Simulation summary

Q: What does r2SCAN+rVV10 give for polar orthorhombic ZrO₂ (space group 29) with cation-site Sr at 9.38% and compensating O vacancies on 4.69% of the O sublattice (stress-free, Zr₂₉Sr₃O₆₁ SQS supercell, one configuration)?
A: The Bader charge of Sr (average) is 1.60 e, the Bader charge of Zr (average) is 2.67 e and the Bader charge of O (average) is -1.35 e.

Q: What does r2SCAN ΔSCF give for the oxygen-oxygen pair (O_N–O_N) in β-silicon nitride (charge 0, on the N site with 3 Si at 1.73 to 1.74 Å, atom: Si with 1 O at 1.61 Å, 2 N at 1.73 to 1.74 Å and 1 Si at 2.27 Å, 1.6 Å from the defect) (remark: such values missed their lab check; the frozen core may make Si's shifts 10 to 20% too large)?
A: The Si 2p binding energy shift with respect to the pristine bulk is -0.66 eV, the initial-state Si 2p binding-energy shift with respect to the pristine crystal is -0.50 eV and the ΔEB(Si 2p) due to final-state effects (vs. the pristine host) is -0.16 eV.

Q: What does r2SCAN-D4/SMD//B3LYP-D4 give for the cleavage of the Ga–As bond by H₃PO₄ in water for the Ga(OH)₂(H₂O)-AsH₂ cluster model of GaAs (no further explicit waters, etchant at 1 mol/L, a path on which the metal first binds the new group) (remark: this method missed its lab check; includes the metal's uptake of water; the metal may hold too few waters)?
A: The Gibbs free energy of the reactant complex relative to the separated reactants at 25 °C is -41.3 kJ mol⁻¹, the first transition-state free energy referenced to the reactants at infinite separation (gallium–oxygen bond formation, 25 °C) is -6.6 kJ mol⁻¹, the free-energy difference at 25 °C (first intermediate, with the bond intact and a non-water entering group attached to the metal, minus separated reactants) is -57.5 kJ mol⁻¹, the ΔG(separated reactants → TS2) at 25 °C with 3 H transfers in TS2 is 3.4 kJ mol⁻¹, the G_rel of intermediate 2 after coordination of a new non-water ligand to the metal and before bond cleavage (25 °C, reference: separated reactants) is -29.9 kJ mol⁻¹ and the G_rel of the product complex (25 °C, reference: infinitely separated reactants) is -22.5 kJ mol⁻¹.

Task: estimate the LAK on r2SCAN geometries result for a Zn atom (bonded to 5 O at 1.95 to 2.32 Å) in amorphous indium gallium zinc oxide with an atomic ratio of In:Ga:Zn = 1:3:2 (melt-quench model no. 4, without defects) (remark: such values missed their lab check; a learned potential made the glass).
Answer: ⁶⁷Zn C_Q 22.4 MHz

Task: estimate the r2SCAN+rVV10 result for the reaction O-H* + SiMe3(NMe2) → O-SiMe3* + HNMe2 (first ligand exchange) on Si(111), with one OH on each top Si atom (slab model with a 1.15 nm² lateral cell).
Answer: Si-O bond length of the newly formed bond in the product 1.65 angstrom

Task: estimate the RPBE//r2SCAN+rVV10 result for the reaction C6H13S* → C6H12 + SH* at a full inhibitor layer of hexanethiol (bound by HexSH → C6H13S* + ½ H2; 5.7 per nm²) on bare Ru(0001) (1.57 nm² cell) (remark: r2SCAN+rVV10 missed its lab check on layers' densities and losses; a lower path may exist).
Answer: kinetic barrier 1.89 eV

Q: What does r2SCAN + Boltzmann transport give for CoSi₂(100) (CaF2 structure type, Si termination) + 1 adsorbed Cl atom per surface unit of the calculation (A = 113 Å² per surface cell) (remark: this method missed its lab check on pure metals; the bare face reconstructs in this cell)?
A: The fraction of drift momentum lost in surface scattering, 1 - p (0 if specular) is 0.665, the surface-scattering contribution to the resistivity–thickness product per surface, thick-film limit is 10.90 μΩ cm nm, the diffuse scattering cross section per defect is 3.8 Å² and the defect-induced increase in the resistivity-thickness product, scaled to a defect density of 1 nm⁻² is 0.62 μΩ cm nm.

Q: What does DFT-r2SCAN give for a Zn atom (bonded to 4 O; 3.51 Å from the defect) at an O vacancy holding two H (charge 0; as two H on metals; the missing O was bonded to 2 Ga and 1 Zn; nearest metals Ga at 1.9 Å, Zn at 2.1 Å, Ga at 2.5 Å, Ga at 3.1 Å and Zn at 3.4 Å) in amorphous InGaZnO4 (remark: not checked against measurements; a learned potential made the glass; with the core hole its sign may differ)?
A: The initial-state Zn 1s core-level binding energy shift relative to the Zn average in the defect-free film is 0.06 eV and the initial-state ΔBE(Zn 1s) vs. the same atom without the defect is 0.05 eV.

Task: estimate the B2GP-PLYP-D3(BJ)//ωB97X-D3(BJ) result for the gas-phase dissociative electron attachment e⁻ + AsH2(NHtBu) → AsH2⁻ + NHtBu (remark: not checked against measurements).
Answer: thermochemical threshold at 0 K 1.39 eV

Q: What does ωB97M-V//r2SCAN+rVV10 give for H₂O adsorbed at the bare (111) facet of Cu₂O (adsorbed without dissociation, 0.81/nm²)?
A: The adsorption energy E_ads (negative = exothermic) is -1.21 eV.

Task: estimate the LAK with a full core hole on r2SCAN geometries result for an O atom (neighbours Zn at 1.99 Å (which has 4 O), Ga at 2.03 Å (5 O), In at 2.13 Å (5 O), In at 2.15 Å (5 O)) in amorphous indium gallium zinc oxide with an atomic ratio of In:Ga:Zn = 2:1:1 (non-defective cell, melt-quench realization 1, spectrum broadened by 1 eV, photon energies calibrated using the experimental ZnO peak) (remark: not checked against measurements; a learned potential made the glass).
Answer: O K-edge XAS peak cross-section (1st of 4 peaks) 1.16 Mb, O K-edge absorption cross section at the 2nd of 4 peaks 0.68 Mb, photoabsorption cross-section σ at the 3rd of 4 O K-edge peaks 0.70 Mb and O K-edge absorption cross section at the 4th of 4 peaks 0.33 Mb

Task: estimate the a collision-limit estimate on PBE0-D3(BJ) result for the gas-phase reaction B(NMe2) → B + NMe2 (remark: not checked against measurements).
Answer: log10 of the upper limit to the high-pressure-limit rate constant (s⁻¹) at 200 °C -37.5, log10 of the upper limit to the high-pressure-limit rate constant (s⁻¹) at 300 °C -27.9 and log10 of the upper limit to the high-pressure-limit rate constant (s⁻¹) at 400 °C -21.2

Q: What does r2SCAN+rVV10 give for tricarbonyl(2,3-dimethylbutadiene)ruthenium adsorbed on a full inhibitor layer of acetic acid (bound by AcOH + OH* → C2H3O2* + H2O; 3.4 per nm²) on a-SiO₂ (4.1 OH/nm²) (1.45 nm² of surface per supercell) (remark: one patch of a glass that a learned potential made; the slab has a lower form)?
A: The nearest-neighbour distance from the molecule's O to inhibitor C is 2.85 angstrom, the height of the precursor's Ru relative to the undisturbed layer's topmost non-H atom is 0.2 angstrom and the net molecular charge in the adsorbed state (Bader partitioning) is -0.01 e.

Q: What does optB88-vdW//rev-vdW-DF2 give for Ru(C2H4)F4* → RuF4* + C2H4* on Al-terminated RuAl(100) (remark: this method puts whole depositions too far uphill)?
A: The reaction energy for separately adsorbed reactants and products is 0.19 eV.

Q: What does r2SCAN+rVV10 give for aniline adsorbed on a free monolayer of MoS2, with one top S in 16 missing (adsorbed without dissociation, 0.72/nm²)?
A: The adsorbate net charge from Bader analysis is 0.07 e and the VL shift upon adsorption is 0.00 eV.

Task: estimate the ωB97M-V/SMD//B3LYP-D4 with 12 explicit outer waters result for the aqueous equilibrium [Fe(H2O)6]³⁺ + C4H4O4²⁻ ⇌ [Fe(C4H5O4)(OH)(H2O)4]⁺ + H2O (ligand, in any protonation state: succinate) (remark: this method missed its lab check; the method's mean absolute error on like measurements is 1.8 log units).
Answer: log K for binding at 25 °C 5.4 and ΔG°_rxn(25 °C) -31.1 kJ mol⁻¹